La1 Se3 Sr2 (P-3m1) was studied in r2SCAN+rVV10, where its Drude plasma energy ħΩ_p equals 2.80 eV, its rms band velocity at the Fermi level equals 5.55 ×10⁵ m/s, its figure of merit ρ_0λ equals 35.2 ×10⁻¹⁶ Ω m², its minimum plasma energy ħω_p equals 1.29 eV, its plasma frequency along the direction where it is highest equals 3.31 eV and its best-axis ρλ equals 25.3 ×10⁻¹⁶ Ω m².
Within HSE06, Ni2 Sb2 Sc1 Zr1 (I-42d) is found to have a theoretical band gap E_g of 0.00 eV.